First-principles data

HSE06 predicts that Sc2TaNbO8 (P2) (+2.4% axial strain in the [100] direction) has a calculated electronic band gap of 5.21 eV.
PBE0 predicts that LaYAl2O6 (I-42m) has a calculated electronic band gap of 5.95 eV.